Simulation summary

crystal	symmetry	theory	remark	E$_{form}$ [eV per atom]
orthorhombic Fe$_{3}$Pt$_{2}$PdNi$_{2}$	Pmmm	DFT-r2SCAN	doubtful: it includes the strain energy of another functional's geometry	-0.23
triclinic HfPtSe$_{4}$	P1	r2SCAN+D3(BJ)	-	-0.93